Crystal  System  Method  Remark  Result
zinc blende GaN with Zn on 25% of the cation sites and Si on 25% of the cation sites  stress-free, one quasi-random Ga24Zn12Si12N48 cell  r2SCAN+rVV10  -  cell volume normalized per cation site 21.64 Å^3
Mo(cyclo[C(CHCH3)CHCHCHCH])(EtCp) adsorbed on Mo(110)  -  RPBE//rev-vdW-DF2  the same calculation in rev-vdW-DF2 missed its lab check  formation energy w.r.t. Mo(s) + CH4(g) + H2(g) 14.99 eV